According to r2SCAN meta-GGA, SrAl2Ge2O8 in P-3, No. 147 has an elastic constant (C15) of -1.1 GPa. At the r2SCAN meta-GGA level, Sc3Ir2 in P-3m1, No. 164 shows a permittivity at 633 nm (ε1) of 13 and a permittivity at 633 nm (ε2) of 21. According to r2SCAN+U, BaVF4 in Cmcm, No. 63 has a volume of 15 Å³/atom. At the r2SCAN meta-GGA level, Ba2Mg4AgIn3 in P-4m2 shows a reflectance (450 nm) of 52 %, a reflectance (550 nm) of 46 %, a reflectance (633 nm) of 56 % and a reflectance (650 nm) of 58 %. At the r2SCAN meta-GGA level, ZrRuPtIn in I-4m2, No. 119 shows an absorption of a small sphere in water (400 to 700 nm) of 11 μm²/μm³ and an absorption of a small sphere in water (700 to 1350 nm) of 4.3 μm²/μm³. At the r2SCAN meta-GGA level, Sr8Rh3TiO16 in I-42m, No. 121 shows a states at the Fermi level per eV per atom of its element (Sr 4d) of 0.041, a states at the Fermi level per eV per atom of its element (Rh 4d) of 1.67, a states at the Fermi level per eV per atom of its element (Ti 3d) of 0.040 and a states at the Fermi level per eV per atom of its element (O 2p) of 0.21. According to r2SCAN meta-GGA, VFeNiGa in F-43m, No. 216 has a volume of 12 Å³/atom. At the HSE06 hybrid DFT level, orthorhombic CuTa2O6 shows a calculated least direct gap of 3.39 eV and a calculated band gap with spin-orbit coupling of 3.14 eV. Experimentally, CuTa2O6 (phase not stated) has a band gap of 2.4 eV (approximate). At the r2SCAN meta-GGA level, Y2Ni3RuP4 in P-4m2, No. 115 shows a site moments (Ru) of 0.24 μB. According to r2SCAN meta-GGA, Rb2Zn3PtF12 in R-3m, No. 166 has an electrons per atom (filled shells, Rb 4p) of 6.0, a band centre from the valence band top (filled shells, Rb 4p) of -9.18 eV, an electrons per atom (filled shells, Zn 3d) of 9.9, a band centre from the valence band top (filled shells, Zn 3d) of -3.63 eV, an electrons per atom (filled shells, Pt 5d) of 7.4 and a band centre from the valence band top (filled shells, Pt 5d) of -4.06 eV. At the r2SCAN meta-GGA level, CaSc2Pd4Ge4 in Immm, No. 71 shows a reflectance (450 nm) of 48 %, a reflectance (550 nm) of 49 %, a reflectance (633 nm) of 46 % and a reflectance (650 nm) of 45 %. According to r2SCAN+rVV10, C10H10Br2N6O2Zn in P2_1/m, No. 11 has an electron density of states mass of 5.5 m_e, an effective density of conduction states at 300 K of 3.2e+20 per cm³, a distance to the next conduction band of 0.00 eV, a hole mass of 4.6 m_e, a hole density of states mass of 7.3 m_e and an effective density of valence states at 300 K of 5e+20 per cm³. At the r2SCAN shifted to the HSE06 gap level, CsAlTiO4 in Imm2, No. 44 shows an onset of direct absorption at 1 per μm of 5.88 eV, a calculated onset above band gap of 0.08 eV, an onset of direct absorption at 10 per μm of 6.09 eV, a direct absorption at 589 nm of 0.00 per μm and an efficiency of an ideal solar cell 0.5 μm thick by direct absorption of 0.0 %. At the r2SCAN+U level, ZnCoGe2O6 in P2_1/c, No. 14 shows an electron mass (at 20° from c) of 0.32 m_e, an electron mass (along [101]) of 0.35 m_e and an electron mass (along b) of 0.35 m_e. According to r2SCAN shifted to the HSE06 gap, NaIn(SeO4)2 in C2/m has a refractive index at long wavelengths of 1.71, an electronic permittivity of 2.91, a refractive index at 589 nm of 1.73, a birefringence at long wavelengths of 0.043, a birefringence at 589 nm of 0.045 and a Abbe number of 45. At the r2SCAN meta-GGA level, TiV3S8 in P6_3mc, No. 186 shows a mean Bader charge (Ti) of 1.84 e, a mean Bader charge (V) of 1.60 e and a mean Bader charge (S) of -0.83 e. At the r2SCAN meta-GGA level, BaCa2Y6O12 in P-6, No. 174 shows an energy above hull of 39 meV/atom, a cohesive energy of 6.71 eV/atom and a density of 5.14 g/cm³. At the r2SCAN meta-GGA level, LiAcOBr2 in P4/nmm, No. 129 shows a distance to the next valence band of 0.00 eV. At the r2SCAN meta-GGA level, Sr2Ni4GeSb3 in P-4m2, No. 115 shows a colour CIELAB (L*) of 71, a colour CIELAB (a*) of 6, a colour CIELAB (b*) of 15 and a colour CIELAB (C*) of 16. According to HSE06 hybrid DFT, MgCr2F12 in P-1, No. 2 has a calculated band gap of 2.7 eV. According to r2SCAN meta-GGA, LaNi5P3 in Cmcm, No. 63 has an interband ε2 (0.5 eV) of 65, an interband ε2 (0.75 eV) of 41, an interband ε2 (1 eV) of 33, an interband ε2 (1.25 eV) of 25, an interband ε2 (1.5 eV) of 20 and an interband ε2 (2 eV) of 17. At the r2SCAN+U+rVV10 level, ScVO2Br2 in Pmm2, No. 25 shows an electrons per atom (filled shells, Sc 3d) of 1.3, a band centre from the valence band top (filled shells, Sc 3d) of -3.81 eV, an electrons per atom (filled shells, V 3d) of 3.2, a band centre from the valence band top (filled shells, V 3d) of -2.24 eV, an electrons per atom (filled shells, O 2p) of 5.0 and a band centre from the valence band top (filled shells, O 2p) of -4.12 eV. At the HSE06 hybrid DFT level, LiNpCl5 in C2/c shows a calculated band gap of 3.2 eV. According to r2SCAN meta-GGA, NaC3O3N3H3Cl in P6_3/mmc, No. 194 has a bulk modulus of 33 GPa.